First-principles data

Calculations on a sheet of VSSe with DFT-PBE (remark: doubtful) yield a magnetic moment per atom of 0.25 μ_B/atom.
With revPBE, we obtain for cubic Ni (nickel) (Fm-3m, no. 225) a magnetic moment per atom of 0.65 μ_B/atom. Experiment gives Ni (Fm-3m) a saturation moment per atom of 0.62 μB (0 K).
With vdW-DF-cx, we obtain for the (001) surface of Co (Fm-3m) (12.1 Å film) a magnetic moment per atom of 1.64 μ_B/atom.
With DFT-PBEsol, we obtain for a sheet of Ge2CrWTe6 (remark: doubtful: a missing or small moment may come from starting with too little spin, or none) a magnetic moment per atom of 0.27 μ_B/atom.
With WC, we obtain for L10 CoPt (101) (P4/mmm, no. 123) (13.1 Å film) a magnetic moment per atom of 1.15 μ_B/atom.
With DFT-PBEsol, we obtain for tetragonal MnFeNi (I4mm, no. 107) (remark: doubtful) a magnetic moment per atom of 0.18 μ_B/atom.
Calculations on orthorhombic TiMnZnPb (110) (Pmm2, no. 25) (7.1 Å film) with DFT-PBE (remark: doubtful) yield a magnetic moment per atom of 0.62 μ_B/atom.
Calculations on cubic Ni2MnIn (110) (Fm-3m, no. 225) (6.4 Å film) with DFT (LDA) yield a magnetic moment per atom of 1.04 μ_B/atom.
With PBE+U, we obtain for trigonal CdMnTe2 (11-20) (P3m1, no. 156) (9.0 Å film) (remark: not the ground state) a magnetic moment per atom of 1.25 μ_B/atom.
With DFT-PBEsol, we obtain for Co2NiSn2S2 (C2/m) a magnetic moment per atom of 0.03 μ_B/atom.
Calculations on trirutile iron tellurate (001) (17.9 Å film) with DFT-r2SCAN (remark: not the ground state) yield a magnetic moment per atom of 1.04 μ_B/atom.
Calculations on the (100) surface of BaMnGe (P4/nmm) (9.9 Å film) with rev-vdW-DF2 (remark: doubtful: this method may have relaxed the cell to another structure than the given one) yield a magnetic moment per atom of 0.35 μ_B/atom.
With DFT-PBEsol, we obtain for the (11-20) surface of NiCu (P-6m2) (7.4 Å film) a magnetic moment per atom of 0.17 μ_B/atom.
With DFT-r2SCAN, we obtain for monoclinic Ti3CrN4 (010) (C2/m, no. 12) (5.9 Å film) a magnetic moment per atom of 0.38 μ_B/atom.
Calculations on tetragonal AgRh (P4/mmm, no. 123) with optB86b-vdW yield a magnetic moment per atom of 0.31 μ_B/atom.
With DFT-PBEsol, we obtain for rhombohedral CoPt3Pd8Ni4 (R3m, no. 160) (remark: doubtful) a magnetic moment per atom of 0.40 μ_B/atom.